Calculated properties

formula  case  theory  remark  result
zinc-blende InP  Ti_In, defect charge of +1  DFT (r2SCAN)  such values missed their lab check, which had only other elements; one k-point can split like atoms by about 0.3 eV  ΔEB(P 2p) relative to the perfect crystal (initial state, mean of 4 atoms 2.4 Å from the defect centre) 0.22 eV; ΔEB(In 3d) relative to the perfect crystal (initial state, mean of 12 atoms 4.2 Å from the defect centre) 0.33 eV
cubic GaP  Pt_Ga, defect charge of -3  DFT (r2SCAN)  such values missed their lab check, which had only other elements; one k-point can split like atoms by about 0.3 eV  ΔEB(P 2p) relative to the perfect crystal (initial state, mean of 4 atoms 2.3 Å from the defect centre) -1.18 eV; ΔEB(Ga 2p) relative to the perfect crystal (initial state, mean of 11 atoms 3.8 Å from the defect centre) -1.05 eV